monoclinic HfTiSe<sub>2</sub>Te<sub>2</sub> (P2/m), I substitutional on Se, 1/8 substitution; PBE+D3(BJ); lattice parameter along the a axis 6.409 angstrom; lattice constant b 3.695 angstrom; cell length c 6.457 angstrom; average distance from the dopant site to its 3 nearest neighbors 2.914 angstrom; lattice volume change on a per-atom basis 2.758 %
In3P2As (I-4m2), (100) surface, 8.5 Å film; PBE+D3(BJ) (remark: doubtful: it includes the strain energy of another functional's geometry); E<sub>surf</sub> 0.73 J/m²